{"formula": "wurtzite AlN", "sg": "P63mc", "case": "Be on Al's site next to a vacancy of Al, charge -1, spin 3/2, about Cs symmetry, nucleus: Al with 4 N at 1.87 to 1.91 Å, 1.87 Å from the atom with the most spin, mean of 2 alike", "xc": "r2SCAN on HSE06 geometries", "remark": "a state with opposed spins is lower; the ground state is unsure; the sign means little, as η is near 1", "²⁷Al nuclear quadrupole coupling constant (NQCC) [MHz]": 4.59}
{"formula": "theta-Al2O3", "case": "hafnium atom occupying an aluminum lattice site adjacent to a missing aluminum atom, charge -1, spin 1/2, on the Al site with 4 O at a mean 1.77 Å and the Al site with 6 O at a mean 1.93 Å, about Cs symmetry, nucleus: Al with 6 O at 1.80 to 2.08 Å, part of the defect, 6.32 Å from the atom with the most spin", "xc": "PBEsol on HSE06 geometries", "²⁷Al nuclear quadrupole coupling constant (NQCC) [MHz]": -10.6, "spin density integrated over the atom's Voronoi cell [electrons]": 0.000}
{"formula": "alpha-quartz GeO2", "sg": "P3121", "case": "aluminum atom occupying a germanium lattice site, charge 0, spin 1/2, about C1 symmetry, nucleus: Al with 4 O at 1.70 to 1.87 Å, part of the defect, 1.87 Å from the atom with the most spin", "xc": "hybrid DFT (HSE06)", "remark": "HSE06, which gave the structure, may spread the hole too far", "²⁷Al nuclear quadrupole coupling constant (NQCC) [MHz]": 15.5, "quadrupole asymmetry parameter": 0.34, "spin density integrated over the atom's Voronoi cell [electrons]": -0.012, "s-projected spin magnetization within the atom's PAW sphere [electrons]": -0.003, "p-orbital spin population in the atom's PAW sphere [electrons]": -0.007, "N_d↑ − N_d↓ in the atom's PAW sphere [electrons]": -0.003}